| Compound | Space group | Case | Method | N(E) within ~0.2 eV of EF [states/eV per atom] |
|---|---|---|---|---|
| V3NbN4 | Pmm2 | on the lattice of Ta3NbN4 | AM05 | 0.180 |
| GaNi4Lu | #216 | - | HSE06 | 0.524 |